Q: What does r2SCAN ΔSCF on r2SCAN+rVV10 geometries give for a Ti atom (in Cl3Ti; bonded to 3 Cl, and to N and Ti of the surface) of the adsorbed product of the step TiCl4 → TiCl3* + Cl* on bare TiN (100) substrate (surface coverage 0.86 nm⁻²) (remark: its lab check passed, but had no case like this; not fully relaxed in its magnetic state; the product may have lower forms; less sure for a transition metal in a compound)?
A: The initial-state part of the Ti 2p3/2 shift (relative to the substrate's own line) is 0.11 eV.

Task: estimate the DFT-HSE06 result for a pair made of a missing O atom and an Ag dopant on a Zn site in zinc monoxide (ZnO) (charge 0, spin 1/2, about Cs symmetry, nucleus: O with 4 Zn at 1.94 to 1.99 Å, 3.5 Å from the atom with the most spin, mean of 2 alike) (remark: this charge is never the stable one).
Answer: net p spin on the atom (in its PAW sphere) 0.022 electrons

Q: What does LAK on r2SCAN geometries give for diamond:As (Fd-3m host, 3.12% As occupancy of the C sites, 5.5×10²¹ dopants per cm³) (periodic neutral impurities, r2SCAN lattice of the undoped host, spin-orbit coupling neglected) (remark: not checked against measurements)?
A: The Fermi level above the conduction band edge (undoped host with as many electrons in jellium) is 0.633 eV.

Q: What does DFT-r2SCAN give for an O atom (bonded to 2 In and 1 Ga; 3.34 Å from the defect) at an O vacancy holding two H (charge 0; as two H on metals; the missing O was bonded to 3 In and 1 Zn; nearest metals In at 2.0 Å, Zn at 2.1 Å, In at 2.2 Å, In at 2.3 Å and Zn at 3.6 Å) in amorphous InGaZnO_x (In/Ga/Zn molar ratio 2/1/2) (remark: such values missed their lab check; a learned potential made the glass)?
A: The quadrupole coupling C_Q of ¹⁷O is 5.20 MHz and the field-gradient asymmetry η is 0.41.

Q: What does PBEsol on r2SCAN geometries give for Hf diffusing by the vacancy mechanism in vanadium aluminium carbide (V$_{2}$AlC) (space group #194) (substitutional on the Al site, paired with V_Al) (remark: the same calculation in r2SCAN missed its lab check; diffusion in real samples may be far faster)?
A: The activation energy of diffusion with equilibrium vacancies (against bulk Al) is 3.81 eV.

Q: What does DFT-r2SCAN give for Mo on a lattice site in aluminium (Al) (space group #225)?
A: The magnetic moment of Mo is 0 μB, the relaxation volume is -3.2 Å³ and the shortest Mo-Al distance is 2.78 Å.

Task: estimate the r2SCAN on HSE06 geometries result for B on Si's site next to S on O's site in alpha-quartz SiO2 (space group P3221) (charge 0, spin 1/2, about C1 symmetry, nucleus: Si with 3 O at 1.61 Å and 1 S at 2.09 Å, 2.09 Å from the atom with the most spin).
Answer: net spin on the atom (in its Voronoi cell) 0.005 electrons

Q: What does ωB97X-D3(BJ) give for the gas-phase abstraction Rh(MeCp)(chd) + CH3 → Rh(cyclo[CH2CHCHCHCHCH])(MeCp) + CH4 (chd: 1,3-cyclohexadiene)?
A: The C-H distance (reacting bond in the first reactant) is 1.11 Å, the C-H Mayer bond order (reacting bond in the first reactant) is 0.94, the Hirshfeld charge on the Rh in the first reactant is 0.33 e and the Hirshfeld charge on the C at the reaction site in the first reactant is -0.08 e.

Q: What does DFT-r2SCAN give for an O atom (bonded to 2 In and 1 Ga; 3.83 Å from the defect) at interstitial H (charge +1; as a hydroxyl; nearest metals Ga at 2.3 Å, Ga at 2.4 Å, In at 2.8 Å, Ga at 2.9 Å and In at 3.0 Å) in amorphous InGaZnO_x (In/Ga/Zn molar ratio 1/2/1) (remark: such values missed their lab check; a learned potential made the glass; includes a lasting rearrangement of the glass)?
A: The quadrupole coupling C_Q of ¹⁷O is 5.26 MHz and the field-gradient asymmetry η is 0.43.

Task: estimate the r2SCAN+rVV10 result for rock salt GaN with Ca on 25% of the cation sites and Ge on 25% of the cation sites (stress-free, one quasi-random Ga24Ca12Ge12N48 cell).
Answer: effective coordination number of Ga 4.2, mean bond length of Ga 2.030 Å, effective coordination number of Ge 4.5, mean bond length of Ge 1.972 Å, effective coordination number of Ca 5.7 and mean bond length of Ca 2.401 Å

Q: What does ωB97M-V/SMD//B3LYP-D4 give for the first transition state in the aqueous cleavage of the Si-O bond of Si(OSiH3)2(O⁻)-OSiH3 (a cluster model of SiO2 in an alkali) by HF with H3O⁺ (3 further explicit waters, etchant at 1 mol/L, its parts already together, associative path; at this point: Si-F forms and H transfer)?
A: The Si-O Wiberg bond order (bond to the leaving group) is 0.72, the intrinsic atomic orbital charge on the central Si is 1.91 e, the intrinsic atomic orbital charge on the leaving O is -1.00 e and the Si-F Wiberg bond order (forming bond) is 0.20.

Task: estimate the DFT-HSE06 result for interstitial H near the interface of amorphous ZrO2 on amorphous Al2O3 (4.2 Å into the amorphous ZrO2 from interface 2, bonded to 1 O at charge +1, bonded to 2 Zr at charge -2, Fermi level at the VBM of amorphous ZrO2, against H2 molecules) (remark: one site in one model; the H stays a proton, with its electrons on the stack's own atoms; not checked against measurements).
Answer: formation energy (charge 0) 1.60 eV

Task: estimate the B3LYP-D4/C-PCM result for the aqueous-phase H$_{2}$O$_{2}$/HF oxidation of the Si–Si bond in a SiH$_{2}$F-SiH$_{3}$ cluster representing silicon (one-step oxidation by 1 molar preassociated etchant with 3 added explicit waters) (remark: this method missed its lab check).
Answer: Gibbs energy rise at 25 °C (between the two points that set ωB97M-V's barrier) 67.7 kJ/mol

Q: What does rev-vdW-DF2 give for cyclo-[CH$_{2}$CH$_{2}$CH$_{2}$CHCH] on Al-terminated NiAl(100)?
A: The zero-point energy change on adsorption is -0.03 eV, the net Bader charge on the adsorbate is -1.43 e, the work function change on adsorption (one adsorbate per 1.0 nm²) is -0.25 eV and the highest harmonic wavenumber of the adsorbate is 2976 cm-1.

Q: What does PBEsol on r2SCAN geometries give for the Sb PKA in antimony tritelluride (Sb$_{2}$Te$_{3}$) (tetradymite-type host, struck atom bonded to 6 Te, 140-atom supercell, 0 K, lattice from r2SCAN+rVV10, kick about 3° from [000$\bar{1}$], 49° from a neighbour bond, straight-line path 2.3 Å from the Sb atom 4.0 Å ahead, one MD trajectory after a 5.76 eV recoil) (remark: not checked against measurements)?
A: The potential energy over the perfect crystal's (at the trajectory's highest frame) is 4.59 eV.

Q: What does DFT-HSE06 give for a pair made of a Ti dopant on a Hf site and a N dopant on an O site in monoclinic hafnium dioxide (charge +2, spin 1/2, on the O site with 3 Hf at a mean 2.08 Å, about C1 symmetry, nucleus: Ti with 6 O at 1.92 to 2.26 Å and 1 N at 2.01 Å, part of the defect, 2.01 Å from the atom with the most spin) (remark: transition-metal guests' couplings missed their lab check; the orbital term is left out, and may be large)?
A: The axial ⁴⁷Ti hyperfine coupling b (A∥ = a + 2b) is -0.45 MHz.

Task: estimate the HSE06 ΔSCF on r2SCAN+rVV10 geometries result for a surface O atom (bonded to 2 H and Al; donating an H bond to O; 0.3 Å below the adsorbate-free surface's top heavy atom) beside reacted SiMe3Cl (split into C3H9Si (on O) and Cl (on Al)) on hydroxylated α-Al$_{2}$O$_{3}$(0001) substrate with 5.1 × 10¹⁴ terminal and 5.1 × 10¹⁴ bridging OH groups per cm² (surface coverage 0.73 nm⁻²) (remark: its lab check passed, but had no case like this; other products may be lower).
Answer: core-level O 1s binding energy (from the vacuum level of the adsorbate-free surface, calibrated to one measured line) 539.48 eV and core-level O 1s binding-energy shift (relative to the substrate's own line) 2.99 eV

Q: What does HSE06 ΔSCF on r2SCAN geometries give for a Sc dopant on an In site in indium monophosphide (InP) (charge 0, atom: In with 4 P at 2.56 Å, 4.2 Å from the defect) (remark: such values missed their lab check, which had only other elements; one k-point can split like atoms by about 0.3 eV)?
A: The core-level In 3d binding-energy shift (relative to the perfect crystal) is 0.01 eV.

Q: What does DFT-r2SCAN give for an O atom (bonded to 1 In, 1 Ga and 1 Zn; to 1 In, 1 Ga and 2 Zn without the defect; 1.48 Å from the defect) at interstitial H (charge -1; as a hydroxyl; nearest metals Ga at 2.3 Å, Ga at 2.4 Å, In at 2.8 Å, In at 2.8 Å and Zn at 2.9 Å) in amorphous In-Ga-Zn oxide (In:Ga:Zn = 1:1:2) (remark: such values missed their lab check; a learned potential made the glass; it may ionize in a larger cell; metals trap two of the electrons, and in HSE06 such forms are almost never as stable as charge +1; includes a lasting rearrangement of the glass)?
A: The quadrupole coupling C_Q of ¹⁷O is -3.84 MHz and the field-gradient asymmetry η is 0.55.

Q: What does r2SCAN-D4//ωB97X-D3(BJ) give for the gas-phase ion-pair formation e⁻ + ZrF3(NMe2) → ZrF3⁻ + NMe2⁺ (rearranged) + e⁻ (remark: not checked against measurements)?
A: The thermochemical threshold energy at 0 K is 8.84 eV.

Q: What does LAK on r2SCAN geometries give for an O atom (bonded to 1 In, 1 Ga and 1 Zn; to 1 In, 2 Ga and 1 Zn without the defect; 2.60 Å from the defect) at an O vacancy holding two H (charge +2; as one H on metal and a hydroxyl; the missing O was bonded to 1 Ga and 3 Zn; nearest metals Ga at 1.6 Å, Zn at 2.1 Å, Zn at 2.1 Å, Zn at 2.6 Å and In at 3.4 Å) in amorphous InGaZnO_x (In/Ga/Zn molar ratio 1/3/6) (remark: such values missed their lab check; a learned potential made the glass)?
A: The quadrupole coupling C_Q of ¹⁷O is 2.68 MHz.

Task: estimate the DFT-r2SCAN result for Pt diffusing by the vacancy mechanism in iridium monosilicide (IrSi) (space group #62) (Ir-site species + V_Ir pair, cell setting with b < a < c).
Answer: Bader charge of Pt (at the transition state) -1.15 e, magnetic moment of Pt (at the transition state) 0 μB, relaxation volume (at the transition state) 2.8 Å³, shortest Pt-Si distance (at the transition state) 2.40 Å and shortest Pt-Ir distance (at the transition state) 2.79 Å

Q: What does ωB97X-D3(BJ) give for the transition state of the gas-phase protolysis Sc(Me-amd)Cp2 + HCl → ScCp2Cl + HMe-amd (singlet path, step 1 of 2; HMe-amd: N,N'-dimethylacetamidine, Me-amd: N,N'-dimethylacetamidinate)?
A: The H-N distance (bond that the reaction forms) is 1.45 Å and the H-N Mayer bond order (bond that the reaction forms) is 0.20.

Q: What does DFT-r2SCAN give for an O atom (bonded to 3 Ga; 2.79 Å from the defect) at an O vacancy holding one H (charge +1; as H on metal; the missing O was bonded to 3 Ga; nearest metals Ga at 1.9 Å, Ga at 2.0 Å, Ga at 2.1 Å, Ga at 3.0 Å and Ga at 3.5 Å) in amorphous Ga-Zn oxide (Ga:Zn = 5:1) (remark: not checked against measurements; a learned potential made the glass; without the cell's charged background, about 0.2 eV higher per unit of positive charge; with the core hole its sign may differ)?
A: The initial-state O 1s binding-energy shift (relative to its element's mean in the defect-free film) is 0.53 eV and the initial-state O 1s binding-energy shift (relative to the same atom without the defect) is 0.31 eV.

Task: estimate the r2SCAN+rVV10//rev-vdW-DF2 result for H2 adsorbed on Ir(211) precovered with 2.2 (MeCp) per nm² (1.82 nm² cell) (remark: the same calculation in rev-vdW-DF2 missed its lab check on clean surfaces; it may split as it lands).
Answer: adsorption energy (negative if bound) -0.12 eV

Q: What does r2SCAN-D4/SMD//B3LYP-D4 give for Si-O bond breaking by F⁻(aq) in SiO$_{2}$ modeled as a SiF$_{3}$-OSiH$_{3}$ cluster (no extra explicit waters, [etchant] = 1 mol/L, by an associative mechanism) (remark: this method missed its lab check; the vibrations don't confirm a saddle; with so few waters the separated reactants lie too high, so the etchant seems too reactive)?
A: The Gibbs energy of the first transition state relative to the separated reactants (Si-F forms, 25 °C) is 15.0 kJ/mol.

Task: estimate the PBEsol on HSE06 geometries result for C on O's site next to Mg on Zr's site in monoclinic ZrO2 (space group P21/c) (charge 0, spin 1, on the O site with 3 Zr at a mean 2.09 Å, about C1 symmetry).
Answer: net spin on all the C atoms 1.09 electrons, net spin on all the Mg atoms 0.02 electrons, net spin on all the O atoms 0.57 electrons and net spin on all the Zr atoms 0.32 electrons

Task: estimate the PBEsol on HSE06 geometries result for a pair made of a Zn dopant on a Ga site and a S dopant on an O site in β-gallia (charge 0, spin 1/2, on the Ga site with 4 O at a mean 1.84 Å and the O site with 3 Ga at a mean 1.91 Å, about Cs symmetry, nucleus: Zn with 3 O at 1.87 to 1.89 Å and 1 S at 2.31 Å, part of the defect, 2.31 Å from the atom with the most spin) (remark: this charge is never the stable one).
Answer: quadrupole coupling eQVzz/h of ⁶⁷Zn 41.8 MHz and net spin on the atom (in its Voronoi cell) 0.031 electrons

Task: estimate the RPBE result for diffusion of the pair of substitutional Cl and a vacancy on Al sites along the coincidence interface of Al3Sc(111) with Ta-terminated WC-type TaN(0001) (1:4 lattice match, 0° rotation, strains of -1.6% and -1.6% in TaN) (remark: the same calculation in r2SCAN missed its lab check; an idealized interface).
Answer: migration barrier (along [10-1]) 1.42 eV, migration barrier (along [-12-1]) 1.42 eV, migration barrier in the easiest direction minus the bulk's 0.00 eV and migration barrier in the easiest direction minus the bulk's, plus the segregation energy 0.14 eV

Task: estimate the RPBE//rev-vdW-DF2 result for the reaction C2H2* → 2 CH* on Al-terminated θ-CuAl2(001) precovered with 5.5 N per nm² (1.46 nm² cell) (remark: the barrier may be too high, as the path starts above the reactants' lowest state; the surface itself rearranges; the layer rearranges into a higher form than its reference, and a lower one may exist).
Answer: energy of the transition state less that on the clean surface, both relative to the gas 0.15 eV

Q: What does HSE06 ΔSCF on r2SCAN geometries give for a pair made of a Zn dopant on an Al site and a Ge dopant on an Al site in aluminium nitride (AlN) (charge 0, atom: Ge with 4 N at 1.83 to 1.89 Å, part of the defect) (remark: such values missed their lab check)?
A: The core-level Ge 2p binding-energy shift (relative to Ge on Al's site at charge +1) is -0.63 eV.

Q: What does DFT-PBEsol give for the N interstitial at a ⟨100⟩ edge dislocation in wolfram (W) (space group #229) (b = ⟨100⟩, line direction ⟨011⟩, slip plane (011), defect spacing of 8.9 Å along the line)?
A: The distance from N to its nearest atom (in the bulk) is 1.92 Å and the Löwdin charge of N (in the bulk) is -0.62 e.